First-principles data

| Compound | System | Functional | Remark | Zn 2p3/2 relative binding energy (substrate line set to zero) [eV] |
|---|---|---|---|---|
| bare a-InGaZnO4 surface | surface Zn atom (bonded to 3 O, and to N of the adsorbate; 1.6 Å below the adsorbate-free surface's top heavy atom) beside reacted SiH3(NMe2) (split into C2H8NSi (on O and Zn) and H (on Ga)), surface concentration Γ = 0.86 nm⁻² | HSE06 ΔSCF on r²SCAN+rVV10 geometries | its lab check passed, but had no case like this; one small patch, and a learned potential made the glass; other products may be lower | 0.12 |